Calculated properties

We ran rev-vdW-DF2 on the band of the Ge-N stretch of N bonded to two C and Ge (mixed with the motion of the slab's own bonds; the lower in wavenumber of 2 such; one mode per cell) at the reacting site after the step Hf(NEtMe)4 → Hf(NEtMe)3* + NEtMe* on clean Ge(100)-p(2×2) with buckled dimers (1.3 nm² surface cell) (remark: the product may have lower forms) and found that its average interatomic distance in the bonds that stretch is 1.889 Å.